Calculations on the ligand transfer F* + GaCl3 → Cl* + GaFCl2, which hands Cl to a top Hf atom (originally bonded to 5 F and 1 O) on non-crystalline HfO2 with 6.7 F atoms per square nanometre (1.19 nm² surface cell) with HSE06-D3(BJ)//r2SCAN+rVV10 (remark: not checked against measurements; one patch of a glass that a learned potential made; the surface is metastable, as it has a lower form) yield a ΔE_ads before reaction (negative if bound) of -1.70 eV, a ΔE (separated reactants → separated products) of 0.56 eV, an energy of the adsorbed products relative to the separated reactants, before desorption of -1.15 eV and a desorption energy of the volatile product of 1.71 eV.
With RPBE//r2SCAN+rVV10, we obtain for the etch step (*O)SiF3 + H2O(g) → *OH + SiF3(OH)(g) (H2O breaking the last Si-O back bond; once the site has reacted with 2 HF) on amorphous SiO2 surface with 1.4 free OH/nm² (initial coordination shell of the reacting Si: 3 F at 1.56, 1.57 and 1.58 Å plus 1 O at 1.59 Å, scissile bond 1.59 Å, supercell area 1.45 nm²) (remark: not checked against measurements; one patch of a glass that a learned potential made; one site of one small amorphous model; the surface is metastable, as it has a lower form) a ΔE_ads prior to reaction (< 0 when bound) of -0.13 eV, a ΔE_rxn with reactants and products at infinite separation of 0.06 eV, a reaction energy ΔE_r (free reactants to adsorbed products, desorption excluded) of 0.20 eV and a desorption energy E_des of the volatile product of -0.14 eV.